Simulation summary

DFT (LDA) predicts that an anatase TiO2 supercell of 12 formula units with 2 Ti replaced by Nd and 1 O vacancy (lowest arrangement found, stress-free, space group P1, the ideal anatase cell's axes a ≤ b) (remark: the same calculation in PBEsol on the r2SCAN+rVV10 structure missed its lab check; the anatase cell is partly reconstructed) has a clamped-ion permittivity ε∞,a of 5.69, a high-frequency relative permittivity ε∞ in the b direction of 5.81 and an optical dielectric constant along the c axis of 5.44.
PBEsol on r²SCAN+rVV10 geometries gives anatase TiO2 with 4 Sc for Ti and 4 Sb for Ti in 8 formula units (lowest arrangement found, stress-free, space group I-4m2, the ideal anatase cell's axes a ≤ b) (remark: this method missed its lab check) a clamped-ion permittivity ε∞,a of 4.16, a high-frequency relative permittivity ε∞ in the b direction of 4.16 and an optical dielectric constant along the c axis of 4.08.
PBEsol on r²SCAN+rVV10 geometries predicts that Ruddlesden-Popper Sr4Ti3O10 ((001) film at +1% biaxial strain, space group Fmm2, the ideal Ruddlesden-Popper cell's axes a ≤ b) (remark: this method missed its lab check) has a clamped-ion permittivity ε∞,a of 5.66, a high-frequency relative permittivity ε∞ in the b direction of 5.66 and an optical dielectric constant along the c axis of 5.52.
DFT-PBEsol predicts that SrHfO3 in its perovskite form ((001) film at +2% biaxial strain, space group Pnma, pseudocubic axes a ≤ b) (remark: the same calculation in PBEsol on the r2SCAN+rVV10 structure missed its lab check) has a clamped-ion permittivity ε∞,a of 4.46, a high-frequency relative permittivity ε∞ in the b direction of 4.46 and an optical dielectric constant along the c axis of 4.40.
DFT-PBEsol gives Ruddlesden-Popper Ba2ZrO4 ((001) film at 0% biaxial strain, space group P42/ncm, the ideal Ruddlesden-Popper cell's axes a ≤ b) (remark: the same calculation in PBEsol on the r2SCAN+rVV10 structure missed its lab check; functionals give different space groups) a clamped-ion permittivity ε∞,a of 4.52, a high-frequency relative permittivity ε∞ in the b direction of 4.52 and an optical dielectric constant along the c axis of 4.65.
DFT (LDA) gives an anatase TiO2 supercell of 8 formula units with 2 Ti replaced by Lu and 1 O vacancy (lowest arrangement found, stress-free, space group P1, the ideal anatase cell's axes a ≤ b) (remark: the same calculation in PBEsol on the r2SCAN+rVV10 structure missed its lab check; the anatase cell is probably only metastable; the anatase cell is partly reconstructed) a clamped-ion permittivity ε∞,a of 5.37, a high-frequency relative permittivity ε∞ in the b direction of 5.26 and an optical dielectric constant along the c axis of 5.43.
PBEsol on r²SCAN+rVV10 geometries gives the 8-formula-unit anatase TiO2 cell containing 2 Mg_Ti and 2 oxygen vacancies (V_O) (lowest arrangement found, stress-free, space group P21, the ideal anatase cell's axes a ≤ b) (remark: this method missed its lab check; the anatase cell is probably only metastable; the anatase cell is partly reconstructed) a clamped-ion permittivity ε∞,a of 4.87, a high-frequency relative permittivity ε∞ in the b direction of 4.85 and an optical dielectric constant along the c axis of 5.04.
DFT-PBEsol gives the 8-formula-unit anatase TiO2 cell containing 2 Ba_Ti and 2 oxygen vacancies (V_O) (lowest arrangement found, stress-free, space group P-1, the ideal anatase cell's axes a ≤ b) (remark: the same calculation in PBEsol on the r2SCAN+rVV10 structure missed its lab check; the anatase cell is probably only metastable) a clamped-ion permittivity ε∞,a of 4.73, a high-frequency relative permittivity ε∞ in the b direction of 4.31 and an optical dielectric constant along the c axis of 4.84.
DFT-PBEsol gives perovskite SrTiO3 with 1 Ti replaced by Zr in a supercell of 4 formula units ((110) film at -2% biaxial strain, space group P1, pseudocubic axes a ≤ b) (remark: the same calculation in PBEsol on the r2SCAN+rVV10 structure missed its lab check; for one orientation of the dopants) a clamped-ion permittivity ε∞,a of 5.60, a high-frequency relative permittivity ε∞ in the b direction of 5.62 and an optical dielectric constant along the c axis of 5.71.
DFT (LDA) gives rutile TiO2 with 2 Ti replaced by Al and 1 oxygen vacancy in a supercell of 16 formula units (lowest arrangement found, (110) film clamped to the lattice of SnO2, space group P1, the ideal rutile cell's axes a ≤ b) (remark: the same calculation in PBEsol on the r2SCAN+rVV10 structure missed its lab check; the rutile cell can't hold a distortion that may lower it; for one orientation of the dopants) a clamped-ion permittivity ε∞,a of 5.79, a high-frequency relative permittivity ε∞ in the b direction of 5.84 and an optical dielectric constant along the c axis of 6.72.
DFT (LDA) predicts that perovskite CaTiO3 with 1 Y for Ti and 1 F for O in 8 formula units (lowest arrangement found, stress-free, space group P1, pseudocubic axes a ≤ b ≤ c) (remark: the same calculation in PBEsol on the r2SCAN+rVV10 structure missed its lab check) has a clamped-ion permittivity ε∞,a of 5.65, a high-frequency relative permittivity ε∞ in the b direction of 5.64 and an optical dielectric constant along the c axis of 5.43.
DFT (LDA) gives rutile TiO2 with 1 Dy_Ti and 1 H_i per 8-f.u. cell (lowest arrangement found, stress-free, space group P1, the ideal rutile cell's axes a ≤ b) (remark: the same calculation in PBEsol on the r2SCAN+rVV10 structure missed its lab check) a clamped-ion permittivity ε∞,a of 6.40, a high-frequency relative permittivity ε∞ in the b direction of 6.44 and an optical dielectric constant along the c axis of 7.21.
PBEsol on r²SCAN+rVV10 geometries predicts that the Ruddlesden-Popper phase Sr5Ti4O13 ((001) film at 0% biaxial strain, space group Ccce, the ideal Ruddlesden-Popper cell's axes a ≤ b) (remark: this method missed its lab check) has a clamped-ion permittivity ε∞,a of 5.88, a high-frequency relative permittivity ε∞ in the b direction of 5.88 and an optical dielectric constant along the c axis of 5.67.
PBEsol on r²SCAN+rVV10 geometries gives rutile-structured TiO2 ((101) film strained 25% of the way to the lattice of IrO2, space group P21/c, the ideal rutile cell's axes) (remark: this method missed its lab check) a clamped-ion permittivity ε∞,a of 7.45, a high-frequency relative permittivity ε∞ in the b direction of 7.39 and an optical dielectric constant along the c axis of 8.84.
DFT-PBEsol gives perovskite (SrTiO3)_8 containing 3 Sr-site Y and 3 Ti-site Al (one quasi-random cell, stress-free, space group P1, pseudocubic axes a ≤ b ≤ c) (remark: the same calculation in PBEsol on the r2SCAN+rVV10 structure missed its lab check) a clamped-ion permittivity ε∞,a of 5.39, a high-frequency relative permittivity ε∞ in the b direction of 5.39 and an optical dielectric constant along the c axis of 5.32.
r²SCAN+rVV10 predicts that TiO2:Al,Ta (rutile, 1 Al_Ti + 1 Ta_Ti in 8 f.u.) (lowest arrangement found, (101) film clamped to the lattice of MoO2, space group P1, the ideal rutile cell's axes) (remark: not checked against measurements; for one orientation of the dopants; from finite fields, so perhaps 2-3% low) has a clamped-ion permittivity ε∞,a of 5.13, a high-frequency relative permittivity ε∞ in the b direction of 5.29 and an optical dielectric constant along the c axis of 6.42.